- Rh(CH2CHCH2)* + O* → Rh(CH2CHCH)* + OH* on Rh(100): harmonic transition-state theory on rev-vdW-DF2 (remark: this method missed its lab check on barriers) log10 of the forward rate constant in s⁻¹ (200 °C, per site at unit coverages) 3.9, log10 of the forward rate constant in s⁻¹ (300 °C, per site at unit coverages) 5.3, log10 of the forward rate constant in s⁻¹ (400 °C, per site at unit coverages) 6.4, log10 of the backward rate constant in s⁻¹ (300 °C, per site at unit coverages) 4.7
- CH2CH(CH)O* → CHCH(CH)O* + H* on Ir(100): harmonic transition-state theory on RPBE//rev-vdW-DF2 log10 of the forward rate constant in s⁻¹ (200 °C) 7.8, log10 of the forward rate constant in s⁻¹ (300 °C) 8.8, log10 of the forward rate constant in s⁻¹ (400 °C) 9.5, log10 of the backward rate constant in s⁻¹ (300 °C, per site at unit coverages) 6.6
- reaction Co(iPr-dad)2* → Co(iPr-dad)* + iPr-dad* on Co/Si-terminated CoSi(100) precovered with 0.6 iPr-dad per nm², 1.56 nm² cell, iPr-dad: 1,4-diisopropyl-1,4-diazabutadiene: harmonic transition-state theory on rev-vdW-DF2 (remark: this method missed its lab check on clean surfaces' barriers; close to its periodic image, so may depend on the cell's size; a lower path may have been missed; only an estimate, as no saddle converged; may be too fast, as any rise to the separated fragments isn't counted) log10 of the forward rate constant in s⁻¹ (200 °C) -6.8, log10 of the forward rate constant in s⁻¹ (300 °C) -3.6, log10 of the forward rate constant in s⁻¹ (400 °C) -1.3
- the reaction Al(CH3)3Cl* → Al(CH3)3* + Cl* on Al-terminated Ni2Al3(10-11): harmonic transition-state theory on RPBE//rev-vdW-DF2 (remark: the saddle has no imaginary mode on a rigid slab; an earlier saddle may be higher) log10 of the forward rate constant in s⁻¹ (200 °C) 6.3, log10 of the forward rate constant in s⁻¹ (300 °C) 7.2, log10 of the forward rate constant in s⁻¹ (400 °C) 7.8, log10 of the backward rate constant in s⁻¹ (300 °C, per site at unit coverages) 5.4
- reaction Ru(chd)(CO)3* → Ru(CO)3* + chd* on Al-terminated RuAl(100) precovered with 1.2 chd per nm², 1.61 nm² cell, chd: 1,3-cyclohexadiene: harmonic transition-state theory on rev-vdW-DF2 (remark: this method missed its lab check on clean surfaces' barriers; a lower path may have been missed; DFT didn't follow the whole path; may be too fast, as any rise to the separated fragments isn't counted) log10 of the forward rate constant in s⁻¹ (200 °C) 6.9, log10 of the forward rate constant in s⁻¹ (300 °C) 8.1, log10 of the forward rate constant in s⁻¹ (400 °C) 8.9
- CH3OH* → CH3* + OH* on PF3-precovered Mo(110) (3.6 PF3/nm²), 1.12 nm² cell: harmonic transition-state theory on optB88-vdW//rev-vdW-DF2 (remark: the same calculation in rev-vdW-DF2 missed its lab check on clean surfaces' barriers) log10 of the forward rate constant in s⁻¹ (200 °C) 3.4, log10 of the forward rate constant in s⁻¹ (300 °C) 5.3, log10 of the forward rate constant in s⁻¹ (400 °C) 6.6, log10 of the backward rate constant in s⁻¹ (300 °C, per site at unit coverages) -11.2
- Si2Cl6* → 2 SiCl3* reaction on silicon-terminated tetragonal MoSi2(112) precovered with 9.7 oxygen atoms per nm², 1.24 nm² cell: harmonic transition-state theory on RPBE//rev-vdW-DF2 (remark: the surface itself rearranges; the layer rearranges into a lower form than its reference; counts from the reactant's rearranged layer; the top may be too high, as its layer is in a higher form than the reactant's; the search may have missed a lower arrangement of the layer; may include a further rebuilding of the surface; a lower path may have been missed; only an estimate, as no saddle converged; may be too fast, as any rise to the separated fragments isn't counted; the reactant is unbound in this method, so this means little) log10 of the forward rate constant in s⁻¹ (200 °C) -15.7, log10 of the forward rate constant in s⁻¹ (300 °C) -10.9, log10 of the forward rate constant in s⁻¹ (400 °C) -7.5
- the reaction Ru(C2H5)Cp(CO)2* → Ru(C2H4)Cp(CO)2* + H* on Ru(10-15) precovered with 8.9 NH per nm², 1.69 nm² cell: harmonic transition-state theory on r2SCAN+rVV10//rev-vdW-DF2 (remark: the same calculation in rev-vdW-DF2 missed its lab check on clean surfaces' barriers; may be too fast, as any rise to the separated fragments isn't counted) log10 of the forward rate constant in s⁻¹ (200 °C) 5.8, log10 of the forward rate constant in s⁻¹ (300 °C) 7.0, log10 of the forward rate constant in s⁻¹ (400 °C) 7.8, log10 of the reaction probability per collision from the gas (300 °C, if the layer doesn't block it) 0.0